According to RPBE//r2SCAN+rVV10, the etch step (*CH2)2(*O)SiF + HF(g) + HF(g) → (*CH2)(*O)SiF2 + *CH3 + HF(g) (HF breaking the Si-C back bond, with a second HF as the proton's relay; CH2 in place of two of the site's O neighbours) on α-cristobalite SiO2(101) with 4.9 single silanols per nm² (1.63 nm² cell) (remark: not checked against measurements) has a co-adsorption energy of both molecules before reaction (negative if bound) of -0.65 eV, a reaction energy (from the separated reactants to the separated products) of -0.26 eV, a reaction energy (from the separated reactants to the adsorbed products, before desorption) of -0.41 eV and a desorption energy of the gaseous product of 0.15 eV. At the r2SCAN+rVV10 level, the etch step (*Si)SiH2(OH) + HF(g) + H2O(g) → *SiH + H2O(g) + SiH2F(OH)(g) (HF breaking the last Si-Si back bond, with H2O as the proton's relay) on Si(111) whose top-layer Si atoms each carry one H (periodic surface cell, 1.15 nm² in area) (remark: not checked against measurements) shows a co-adsorption energy of both molecules before reaction (negative if bound) of -0.98 eV, a reaction energy (from the separated reactants to the separated products) of -1.30 eV, a reaction energy (from the separated reactants to the adsorbed products, before desorption) of -1.68 eV and a desorption energy of both gaseous products of 0.38 eV.